Sn4Ag3Co (P-3m1, no. 164) by r2SCAN → density of states within about 0.2 eV of the Fermi level 0.401 states/eV per atom
Pt2Ta2SiGe (Pm, no. 6) by MS1 → density of states within about 0.2 eV of the Fermi level 0.345 states/eV per atom
Bi4Hf5 (I4/m, no. 87) by r²SCAN+rVV10 → density of states within about 0.2 eV of the Fermi level 0.941 states/eV per atom
Sn2MgLu (P4/nmm, no. 129) by r2SCAN → density of states within about 0.2 eV of the Fermi level 0.474 states/eV per atom